Calculated properties

HSE predicts that Co₈RhPt (P4/m, no. 83) has a mean atomic volume of 12.8 Å³/atom.
GGA-PBEsol predicts that TaNbMo6 (P4/mmm) (+1% biaxial strain in the (100) plane) has a mean atomic volume of 16.0 Å³/atom.
GGA-PBEsol gives Pt₂CuIn (I4/mmm, no. 139) a near-Fermi-level density of states (DOS, window half-width ≈ 0.2 eV) of 0.281 states/eV per atom, a ⟨v_F⟩ of 9.510 10⁵ m/s, a Voigt–Reuss–Hill shear modulus of 62.47 GPa, a Young's modulus (Voigt–Reuss–Hill average) of 169.6 GPa, an elastic stiffness c11 of 254.4 GPa and an elastic stiffness c12 of 167.4 GPa.
r²SCAN predicts that K₂Mg₃GeP₄ (C222, no. 21) has a largest normal-mode wavenumber at the simulation cell's Brillouin-zone center of 383.9 cm-1.
PET-OMat-S (machine-learned potential) gives ordered Mg₀.₄Zn₀.₆S₀.₂Te₀.₈ (R3m, no. 160) a ΔE_f of -0.63 eV/atom.
HSEsol predicts that CsRb2BiF6 (R3) has a bulk modulus B of 23 GPa.
GGA-PBEsol predicts that CaZrCu2 (P4/mmm) has a ρλ along the c-axis of 32.43 10⁻¹⁶ Ω m², a Hill-averaged Poisson ratio of 0.302, a longitudinal sound velocity v_l (polycrystalline) of 4.512 km s⁻¹, an isotropic aggregate V_S of 2.403 km s⁻¹ and a Debye temperature derived from elastic moduli of 299.4 K.
r²SCAN gives BeAl2Te3Se (P1) (+3% uniaxial strain along [100], other dimensions held) a strain energy of 4.764 meV/atom and a uniaxial stress (tension positive) of 1.820 GPa.
rev-vdW-DF2 predicts that silver aluminum telluride (AgAlTe₂) (Pmn2₁, no. 31) (remark: without LO-TO splitting) has a highest phonon wavenumber at q = 0 (without LO–TO splitting) of 339 cm-1.
WC gives CsSrP (P4/nmm, no. 129) (remark: doubtful: it includes the strain energy of another functional's geometry) a ΔE_f of -0.76 eV/atom.
mBEEF predicts that Mn₂CoZn (P4mm, no. 99) (+1.5% (100) biaxial strain) has a near-Fermi-level density of states (DOS, window half-width ≈ 0.2 eV) of 0.750 states/eV per atom, a ⟨v_F⟩ of 2.750 10⁵ m/s, a spin polarization near the Fermi level of -51.69 % and a maximum atom-resolved spin moment of 3.991 μB.
SevenNet-l3i5+D3(BJ) (machine-learned potential) predicts that Be2Zn2TeS3 (Pm) has a mean atomic volume of 18.6 Å³/atom.
r²SCAN predicts that CaBiS₂Br (C2/m, no. 12) (+2% (010) biaxial strain) has an ε(0) of 18.3.
PET-OMat-S (machine-learned potential) gives ordered YP₀.₇₅Sb₀.₂₅ (Cmmm, no. 65) a mean atomic volume of 24.5 Å³/atom.
r²SCAN gives Y4HfRu (P4/mmm) a near-Fermi-level density of states (DOS, window half-width ≈ 0.2 eV) of 1.025 states/eV per atom, an orientationally averaged unscreened plasma frequency of 2.878 eV, a Drude plasma frequency for light polarized in the basal plane of 2.937 eV, a ħω_p,c of 2.755 eV, a ρ_0λ averaged over transport directions of 18.77 10⁻¹⁶ Ω m² and a ρλ figure of merit for basal-plane transport of 17.79 10⁻¹⁶ Ω m².
r²SCAN predicts that BaSr₂CaTa₂O₉ (P3̄m1, no. 164) has a largest normal-mode wavenumber at the simulation cell's Brillouin-zone center of 860.6 cm-1.
SOGGA11 gives HfMoSi₂C₄ (P3m1, no. 156) (-1% (0001) biaxial strain) a strain energy of 3.309 meV/atom and an average in-plane stress (tensile positive) of -4.202 GPa.
PET-OMAD-S (machine-learned potential) gives LaZn₄In (Cmmm, no. 65) a ΔE_f of -0.30 eV/atom.
PET-OMat-S (machine-learned potential) predicts that ordered BaS₀.₂₅Se₀.₇₅ (P4/mmm, no. 123) has a mean atomic volume of 36.5 Å³/atom.
PET-OMat-S (machine-learned potential) predicts that Gd₃CoSn (Pm3̄m, no. 221) has a mean atomic volume of 27.3 Å³/atom.
DFT-LDA predicts that Ag2Au2SnSb (P4mm) has a near-Fermi-level density of states (DOS, window half-width ≈ 0.2 eV) of 0.307 states/eV per atom.
HSE predicts that Nb₂VRh (P4/mmm, no. 123) has an elastic stiffness c44 of -105.5 GPa.
r²SCAN+rVV10 predicts that Sc₂SnO₅ (Cmc2₁, no. 36) has a direction-averaged hole mass m_h (harmonic mean) of 4.978 m_0.
r²SCAN predicts that Cd₂HgSeTe₂ (Cm, no. 8) ([001]–[010] shear strain: +3.38%) has a lowest zone-center optical phonon frequency (negative if imaginary) of 25.35 cm-1.